Simulation summary

formula; space group; case; functional; result
orthorhombic Mg3PAs; Cmme; -; r²SCAN; "crystal density 2.659 g/cc; mean nearest-neighbor separation 2.606 Å; a 8.476 Å; cell length b 8.685 Å; unit-cell parameter c 6.066 Å; mean first-shell distance at the Mg site 2.730 Å"
hexagonal Rb6AuCuO2; P-6m2; ε_biax = +3.6% in the (0001) plane; GGA-PBEsol; "E_strained − E_unstrained 4.464 meV per atom; average of the two in-plane principal stresses (tension taken as positive) 0.592 GPa"
trigonal RhAl; P3m1; in the RhCo lattice; GGA-PBEsol; "mean nearest-neighbor separation 2.441 Å; mean distance between the aluminum site and the 12 closest atoms 2.575 Å"
tetragonal In2AlSbAs2; I-4m2; -; PBE0; calculated minimum direct band gap 1.005 eV